Simulation summary

Formula	System	Method	Remark	E_seg vs. substitutional solute in bulk Cu (E_seg < 0: segregation favored) [eV]
Nb at the Σ3 symmetric tilt boundary with (111) boundary plane and [1-10] tilt axis in fcc Cu	Cu substitutional site, 2.1 Å off the boundary plane, 1 solute/0.66 nm²	r²SCAN	this method missed its lab check	-0.02